Computed values

germanium-doped AlP (F-43m) with a dopant concentration of 7.6×10²⁰ atoms/cm³ (3.12% of the aluminum replaced), neutral dopants arranged periodically, fixed undoped r2SCAN cell, without spin-orbit interaction | LAK on r²SCAN geometries (remark: not checked against measurements; dopant states pin the Fermi level, so the carrier count is an estimate) | Ge contribution to the conduction band minimum: 3.8 % | CBM exchange splitting ΔEex (minority − majority): 0.019 eV